Calculated properties

CSi7 (Amm2, no. 38) | TASK | D(E) averaged from about 0.2 eV below to about 0.2 eV above EF 0.038 states/eV per atom
YPt2In (Fm-3m, no. 225) | mBEEF | atomic volume 19 Å^3/atom
GeSi8C (R3m, no. 160) | TM | D(E) averaged from about 0.2 eV below to about 0.2 eV above EF 0.073 states/eV per atom
HfAu2Al (Fm-3m, no. 225) | r2SCAN meta-GGA | atomic volume 18 Å^3/atom